DFT results

formula; system; method; remark; F-Mg separation at the saddle point (bond formed in the reaction) [Å]; W-O separation at the saddle point (bond formed in the reaction) [Å]; W-F separation at the saddle point (bond broken in the reaction) [Å]; lower bound on the barrier's imaginary frequency along the reaction coordinate at the transition state [cm-1]
clean MgO(100); ligand transfer O* + WOF4 → O-WOF3* + F*, which hands F to a top Mg atom (originally bonded to 5 O), A = 1.41 nm² per surface cell; r²SCAN+rVV10; the saddle may be that of another motion; 1.89; 1.86; 3.69; 109